Within DFT-r2SCAN, ordered LiIn0.5Al0.5 (space group F-43m, cubic) is found to have a net spin moment of 0.00 μB per atom.

NbSe4 (space group C2/c) was studied in DFT-r2SCAN, where its formation energy equals -0.60 eV per atom.

the lanthanum rhenium silicide LaRe2Si2 (space group Imma, orthorhombic) was studied in DFT-r2SCAN, where its ρ equals 10.17 g cm⁻³, its energy relative to the most stable decomposition products equals -34 meV/atom, its crystal binding energy relative to isolated atoms equals 6.26 eV per atom and its density of states at the Fermi level equals 0.31 per eV per atom. Measurements on it find a density of 10.42 g/cm³ (single crystal, X-ray density, X-ray diffraction).

Ce2RuCN2 (space group Immm, orthorhombic) was studied in DFT-r2SCAN, where its net spin moment equals 0.00 μB per atom.